## amorphous LaAlO3, reaction Al-O + H2 → Al-H + H-O of one molecule with one Al-O bond, at one 1.78 Å bond picked for a low transition state, with the attacked Al bonded to 4 O, and the leaving O to 3 Al and 1 La at angles of 91°, 92° and 175° to the bond, before the molecule comes
r²SCAN+rVV10 results
remark: a learned potential made the glass
partial charge of the attacked aluminum from Bader analysis: 2.47 e
atoms-in-molecules (AIM) net charge of the leaving oxygen: -1.65 e